First-principles data

With RPBE//r2SCAN+rVV10, we obtain for a neutral S atom on N's site in clean GaN(000-1)-(2×2) surface with Ga adatoms (1.05 nm² cell) (remark: r2SCAN+rVV10 missed its lab check; the polar slab has an unscreened field; the reference has a trapped carrier, so it depends on that one's depth) a segregation energy to an adatom-bearing site of the outermost atomic layer from the fifth (negative values favor segregation) of -1.60 eV, an E_seg from atomic layer 5 to a 3-fold surface-layer site (negative if favourable) of -1.66 eV and a total-energy difference E3 − E5 for segregation from the fifth to the third atomic layer of -1.13 eV.